Calculated properties

ScHf₄N₄ in No. 12 by DFT-r2SCAN => modulus of rigidity 130 GPa, Young's modulus 327 GPa
Cu4SeS3 in P4mm by r²SCAN+rVV10 => formation energy per atom -0.12 eV/atom
FeReO₅ in No. 85 by r²SCAN+U+rVV10 => maximum on-site magnetic moment 3.77 Bohr magnetons, volume magnetization μ0M 0.00 T, energy of the lowest non-ferromagnetic order relative to the ferromagnetic state -40 meV per magnetic atom
La₅Al₃Ti₃O₁₈ in No. 2 by DFT-HSE06 => formation energy per atom -3.42 eV/atom
Cs₂Ca₆Ag₂SnSb₃ in No. 99 by r²SCAN+rVV10 => theoretical density 4.34 g/cm^3, formation energy with respect to competing phases 46 meV atom⁻¹, cohesion energy 3.18 eV/atom, electronic density of states at the Fermi level N(EF) 0.10 per eV per atom
LiRu₃ in No. 164 by DFT-r2SCAN => V/N 14.1 Å³ per atom
TiGa₂Ge in No. 139 by DFT-r2SCAN => theoretical density 6.93 g/cm^3, formation energy with respect to competing phases 95 meV atom⁻¹, cohesion energy 3.84 eV/atom, electronic density of states at the Fermi level N(EF) 0.54 per eV per atom
LiY₂CuSe₄ in No. 10 by DFT-r2SCAN => hydrogenic donor ionization energy ED 27.2 meV, effective Bohr radius of a hydrogenic donor 16.0 angstrom, static relative permittivity εr screening a point charge 16.4